Relaxed structures from a DFT study of these cases:
- a bilayer of WSSe (S-W-Se from the bottom) on WSSe (Se-W-S from the bottom) in AbA BcB stacking; at +2% biaxial strain, sites lettered from the bottom, anions in capitals
- a bilayer of WSSe (S-W-Se from the bottom) on WSSe (Se-W-S from the bottom) midway between AbA BcB and AbA CaC stacking; at +2% biaxial strain, sites lettered from the bottom, anions in capitals
- a bilayer of WSSe (S-W-Se from the bottom) on WSSe (Se-W-S from the bottom) in AbA AbA stacking; at +2% biaxial strain, sites lettered from the bottom, anions in capitals
- a bilayer of WSSe (S-W-Se from the bottom) on WSSe (Se-W-S from the bottom) sliding from AbA BcB to AbA CaC stacking; at +2% biaxial strain, sites lettered from the bottom, anions in capitals
- a bilayer of WSSe (S-W-Se from the bottom) on WSSe (Se-W-S from the bottom) with its upper layer shifted 1/6 of the cell's long diagonal from AbA AbA stacking; at +2% biaxial strain, sites lettered from the bottom, anions in capitals
- a bilayer of WSSe (S-W-Se from the bottom) on WSSe (Se-W-S from the bottom) with its upper layer shifted 5/12 of the cell's long diagonal from AbA AbA stacking; at +2% biaxial strain, sites lettered from the bottom, anions in capitals

They can include metastable forms, forms that only their symmetry keeps from distorting, and reference structures, such as a clean host or a free molecule. Many lattices were held, and may come from another functional.

A free-standing sheet (2 S, 2 Se and 2 W atoms), relaxed in r2SCAN+rVV10:
6
Lattice="2.8591 -1.6507 0 2.8591 1.6507 0 0 0 24" pbc="T T F"
Se 0 0 6.956
W 1.906 0 8.633
S 0 0 10.143
S 0 0 13.857
W 1.906 0 15.367
Se 0 0 17.044

A free-standing sheet (2 S, 2 Se and 2 W atoms), relaxed in r2SCAN+rVV10 with the layers' lateral shift held:
6
Lattice="2.8591 -1.6507 0 2.8591 1.6507 0 0 0 24" pbc="T T F"
Se 0.003 0 7.092
W 1.906 0 8.77
S 5.715 0 10.28
S 0.956 0 13.72
W 2.859 0 15.23
Se 0.95 0 16.908

A free-standing sheet (2 S, 2 Se and 2 W atoms), relaxed in r2SCAN+rVV10:
6
Lattice="2.8591 -1.6507 0 2.8591 1.6507 0 0 0 24" pbc="T T F"
Se 0 0 7.278
W 1.906 0 8.956
S 0 0 10.466
S 1.906 0 13.534
W 3.812 0 15.044
Se 1.906 0 16.722

A free-standing sheet (2 S, 2 Se and 2 W atoms), relaxed in r2SCAN+rVV10 with the layers' lateral shift held:
6
Lattice="2.8591 -1.6507 0 2.8591 1.6507 0 0 0 24" pbc="T T F"
Se 5.717 0 7.249
W 1.906 0 8.927
S 0.001 0 10.437
S 2.381 0 13.563
W 4.289 0 15.073
Se 2.384 0 16.751

A free-standing sheet (2 S, 2 Se and 2 W atoms), relaxed in r2SCAN+rVV10 with the layers' lateral shift held:
6
Lattice="2.8591 -1.6507 0 2.8591 1.6507 0 0 0 24" pbc="T T F"
Se 0 0 7.221
W 1.906 0 8.899
S 0 0 10.409
S 2.859 0 13.591
W 4.765 0 15.101
Se 2.859 0 16.779

A free-standing sheet (2 S, 2 Se and 2 W atoms), relaxed in rev-vdW-DF2:
6
Lattice="2.8564 -1.6491 0 2.8564 1.6491 0 0 0 24" pbc="T T F"
Se 0 0 6.966
W 1.904 0 8.662
S 0 0 10.185
S 0 0 13.815
W 1.904 0 15.338
Se 0 0 17.034

A free-standing sheet (2 S, 2 Se and 2 W atoms), relaxed in rev-vdW-DF2 with the layers' lateral shift held:
6
Lattice="2.8564 -1.6491 0 2.8564 1.6491 0 0 0 24" pbc="T T F"
Se 0.003 0 7.097
W 1.905 0 8.793
S 5.709 0 10.316
S 0.956 0 13.684
W 2.856 0 15.207
Se 0.949 0 16.903

A free-standing sheet (2 S, 2 Se and 2 W atoms), relaxed in rev-vdW-DF2:
6
Lattice="2.8564 -1.6491 0 2.8564 1.6491 0 0 0 24" pbc="T T F"
Se 0 0 7.29
W 1.904 0 8.986
S 0 0 10.509
S 1.904 0 13.492
W 3.809 0 15.014
Se 1.904 0 16.71

A free-standing sheet (2 S, 2 Se and 2 W atoms), relaxed in rev-vdW-DF2 with the layers' lateral shift held:
6
Lattice="2.8564 -1.6491 0 2.8564 1.6491 0 0 0 24" pbc="T T F"
Se 5.711 0 7.257
W 1.904 0 8.953
S 0.002 0 10.476
S 2.379 0 13.524
W 4.285 0 15.046
Se 2.382 0 16.743

A free-standing sheet (2 S, 2 Se and 2 W atoms), relaxed in rev-vdW-DF2 with the layers' lateral shift held:
6
Lattice="2.8564 -1.6491 0 2.8564 1.6491 0 0 0 24" pbc="T T F"
Se 0 0 7.232
W 1.904 0 8.929
S 0 0 10.451
S 2.857 0 13.549
W 4.761 0 15.071
Se 2.856 0 16.768

A free-standing sheet (2 S, 2 Se and 2 W atoms), relaxed in optB86b-vdW:
6
Lattice="2.8545 -1.6481 0 2.8545 1.6481 0 0 0 24" pbc="T T F"
Se 0 0 6.962
W 1.903 0 8.659
S 0 0 10.182
S 0 0 13.818
W 1.903 0 15.341
Se 0 0 17.038

A free-standing sheet (2 S, 2 Se and 2 W atoms), relaxed in optB86b-vdW with the layers' lateral shift held:
6
Lattice="2.8545 -1.6481 0 2.8545 1.6481 0 0 0 24" pbc="T T F"
Se 0.003 0 7.088
W 1.903 0 8.785
S 5.706 0 10.309
S 0.955 0 13.691
W 2.854 0 15.215
Se 0.949 0 16.912

A free-standing sheet (2 S, 2 Se and 2 W atoms), relaxed in optB86b-vdW:
6
Lattice="2.8545 -1.6481 0 2.8545 1.6481 0 0 0 24" pbc="T T F"
Se 0 0 7.278
W 1.903 0 8.975
S 0 0 10.499
S 1.903 0 13.502
W 3.806 0 15.024
Se 1.903 0 16.722

A free-standing sheet (2 S, 2 Se and 2 W atoms), relaxed in optB86b-vdW with the layers' lateral shift held:
6
Lattice="2.8545 -1.6481 0 2.8545 1.6481 0 0 0 24" pbc="T T F"
Se 5.707 0 7.247
W 1.903 0 8.943
S 0.002 0 10.467
S 2.377 0 13.534
W 4.282 0 15.056
Se 2.38 0 16.753

A free-standing sheet (2 S, 2 Se and 2 W atoms), relaxed in optB86b-vdW with the layers' lateral shift held:
6
Lattice="2.8545 -1.6481 0 2.8545 1.6481 0 0 0 24" pbc="T T F"
Se 0 0 7.221
W 1.903 0 8.918
S 0 0 10.442
S 2.855 0 13.558
W 4.758 0 15.082
Se 2.854 0 16.779

A free-standing sheet (2 S, 2 Se and 2 W atoms), relaxed in LDA:
6
Lattice="2.8187 -1.6274 0 2.8187 1.6274 0 0 0 24" pbc="T T F"
Se 0 0 6.989
W 1.879 0 8.669
S 0 0 10.177
S 0 0 13.823
W 1.879 0 15.331
Se 0 0 17.011

A free-standing sheet (2 S, 2 Se and 2 W atoms), relaxed in LDA with the layers' lateral shift held:
6
Lattice="2.8187 -1.6274 0 2.8187 1.6274 0 0 0 24" pbc="T T F"
Se 0.002 0 7.142
W 1.879 0 8.822
S 5.635 0 10.33
S 0.942 0 13.67
W 2.818 0 15.178
Se 0.937 0 16.858

A free-standing sheet (2 S, 2 Se and 2 W atoms), relaxed in LDA:
6
Lattice="2.8187 -1.6274 0 2.8187 1.6274 0 0 0 24" pbc="T T F"
Se 0 0 7.381
W 1.879 0 9.061
S 0 0 10.57
S 1.879 0 13.43
W 3.758 0 14.939
Se 1.879 0 16.619

A free-standing sheet (2 S, 2 Se and 2 W atoms), relaxed in LDA with the layers' lateral shift held:
6
Lattice="2.8187 -1.6274 0 2.8187 1.6274 0 0 0 24" pbc="T T F"
Se 5.636 0 7.342
W 1.879 0 9.021
S 0.002 0 10.53
S 2.348 0 13.47
W 4.228 0 14.978
Se 2.35 0 16.658

A free-standing sheet (2 S, 2 Se and 2 W atoms), relaxed in LDA with the layers' lateral shift held:
6
Lattice="2.8187 -1.6274 0 2.8187 1.6274 0 0 0 24" pbc="T T F"
Se 0 0 7.311
W 1.879 0 8.991
S 0 0 10.499
S 2.819 0 13.501
W 4.698 0 15.009
Se 2.818 0 16.689

A free-standing sheet (2 S, 2 Se and 2 W atoms), relaxed in r2SCAN+rVV10 with the layers' lateral shift held:
6
Lattice="2.8591 -1.6507 0 2.8591 1.6507 0 0 0 24" pbc="T T F"
Se 2.859 1.647 7.167
W 1.906 0 8.845
S 2.859 -1.647 10.355
S 2.859 0.409 13.645
W 4.765 0.413 15.155
Se 2.859 0.416 16.833
